When Cu₄SnO₄ (Immm, no. 71) is calculated with PET-MAD, harmonic, on a structure that the potential relaxed and DFT didn't, the MLIP-predicted lowest ω_opt(Γ) (< 0 if imaginary) is 93 cm⁻¹, the highest Γ-point phonon frequency without LO-TO splitting (machine-learning potential) is 689 cm⁻¹, the MLIP-predicted frequency of the softest cell-doubling mode (negative for an unstable mode) is 22 cm⁻¹, the largest imaginary phonon frequency from a machine-learning potential (given as negative, 0 if none) is 0 cm⁻¹, the highest phonon frequency from a machine-learned interatomic potential is 702 cm⁻¹ and the mean phonon frequency ⟨ω⟩ (MLIP) is 300 cm⁻¹.
We ran r²SCAN+rVV10 on ScZr₂NbFe₈ (P-4m2, no. 115) and found that its maximum on-site magnetic moment is 2.48 Bohr magnetons, its saturation magnetisation μ_0M_s is 0.98 T and its absolute DOS spin polarization at EF is 15 %.
We ran r2SCAN meta-GGA on K₆MnGa₃O₈(OH)₄F₂ (P1, no. 1) and found that its density ρ is 2.96 g/cm3, its signed distance to the hull of all other phases (positive above) is 46 meV/atom and its cohesive energy (E_coh) is 4.05 eV/atom.
We ran HSE06 hybrid DFT on FeSiN₂ (Pna2₁, no. 33) and found that its average altermagnetic splitting ⟨ΔE⟩ from HSE06 is 0.017 eV.
When VPd₅Te₂ (I4/mmm, no. 139) is calculated with DFT (PBEsol), the shear modulus of elasticity is 50 GPa and the elastic modulus (E) is 123 GPa.
When Mg₂AlCr₂F₁₅ (P1, no. 1) is calculated with r²SCAN+U (remark: the crystal is unstable), the reaction energy for F₂ evolution is 1.62 eV per molecule.
When Co₂Sb₂Se₅ (P2₁/m, no. 11) is calculated with r²SCAN+rVV10, the density ρ is 6.69 g/cm3, the signed distance to the hull of all other phases (positive above) is 40 meV/atom and the cohesive energy (E_coh) is 3.52 eV/atom.
We ran r2SCAN meta-GGA on the NiSi₅(0001) surface (P-3m1, no. 164) (spin-paired calculation) and found that its work function Φ is 5.45 eV.
We ran r2SCAN meta-GGA on the Ca₃La₁₂Ni₅N₁₅(010) surface (P2, no. 3) and found that its specific surface energy is 0.89 J m-2.
We ran r2SCAN meta-GGA on ZrNbSi₂ (P-1, no. 2) and found that its net spin moment is 0.00 μB per atom.
We ran r2SCAN meta-GGA on the BaTi₂Sb₂(103) surface (I4/mmm, no. 139) and found that its specific surface energy is 0.70 J m-2.
When the (011) surface of CaYMnC2 (Pnma) is calculated with r2SCAN meta-GGA, the work function Φ is 2.14 eV.
We ran r2SCAN meta-GGA on SrZnS₂ (Pnma, no. 62) and found that its net spin moment is 0.00 μB per atom.
When CrNb₁₂O₁₀ (P4/mmm, no. 123) is calculated with r2SCAN meta-GGA, the maximum on-site magnetic moment is 3.06 Bohr magnetons, the saturation magnetisation μ_0M_s is 0.00 T, the absolute DOS spin polarization at EF is 0.00 % and the magnetic energy difference ΔE = E_other − EFM (lowest-energy other order) is -7.1 meV per magnetic atom.
We ran r2SCAN meta-GGA on Li2IrTeSe5 (Pmn21) and found that its density ρ is 6.15 g/cm3, its signed distance to the hull of all other phases (positive above) is 53 meV/atom, its cohesive energy (E_coh) is 3.38 eV/atom and its density of states at the Fermi level is 0.45 per eV per atom.
We ran r²SCAN+rVV10 on YScTe₃ (P2/c, no. 13) and found that its volume is 32.1 A^3/atom.
When Ca₅VP₄ (P3m1, no. 156) is calculated with r2SCAN meta-GGA, the volume is 27.0 A^3/atom.
We ran r2SCAN meta-GGA on ThCo₂ (Cmmm, no. 65) and found that its ΔEf is -0.08 eV/atom.
We ran r2SCAN meta-GGA on Nb₂Fe (Cmmm, no. 65) and found that its density ρ is 8.45 g/cm3, its signed distance to the hull of all other phases (positive above) is 100 meV/atom, its cohesive energy (E_coh) is 5.76 eV/atom and its density of states at the Fermi level is 0.80 per eV per atom.
When RuIrO₃ (Pm, no. 6) is calculated with r2SCAN meta-GGA, the maximum on-site magnetic moment is 0.62 Bohr magnetons and the absolute DOS spin polarization at EF is 1 %.
When LaY₂P₃ (C2/m, no. 12) is calculated with r²SCAN+rVV10, the density ρ is 4.65 g/cm3, the signed distance to the hull of all other phases (positive above) is 20 meV/atom, the cohesive energy (E_coh) is 5.77 eV/atom and the density of states at the Fermi level is 0.06 per eV per atom.
We ran r2SCAN meta-GGA on Mn4CoSiB2 (I4/mcm) and found that its μ0H_a (r2SCAN, self-consistent) is -0.6 T, its κ (magnetic hardness, r2SCAN, self-consistent) is 0.00, its upper bound on (BH)_max from self-consistent r2SCAN is 0 kJ/m³ and its magnetization μ_0M (r2SCAN) is 1.69 T.
We ran r²SCAN+rVV10 on Al₂GeSb₂ (P6₃/mmc, no. 194) and found that its volume is 26.1 A^3/atom.
We ran HSE06 hybrid DFT on CaCuO₂ (C2/m, no. 12) and found that its calculated bandgap is 2.96 eV. In experiments on CaCuO2 (P4/mmm), the band gap is 1.5 eV.
We ran r²SCAN+rVV10 on Tl₂Cd₃Te₄ (Ibam, no. 72) and found that its volume is 33.4 A^3/atom.
We ran vdW-DF3-opt2 on MgAl2SbAsSe4 (P3m1) and found that its volume is 25.0 A^3/atom.
We ran r2SCAN meta-GGA on Ag₂Se (I4/m, no. 87) and found that its B0 is 18 GPa.
We ran r²SCAN+U on NiIn₂GeO₆ (C222₁, no. 20) and found that its density ρ is 6.31 g/cm3 and its signed distance to the hull of all other phases (positive above) is 30 meV/atom.
When CuAu2TiSe4 (P21/m) is calculated with r²SCAN+rVV10, the ΔEf is -0.51 eV/atom.
When the (11-22) surface of BaCoPd4 (P-6m2) is calculated with DFT (PBEsol), the specific surface energy is 1.42 J m-2.
We ran r2SCAN meta-GGA on Ag3VO4 (P-421c) and found that its ΔEf is -1.21 eV/atom.
When LaRuSiO₅ (P-1, no. 2) is calculated with r2SCAN meta-GGA, the ΔEf is -2.64 eV/atom.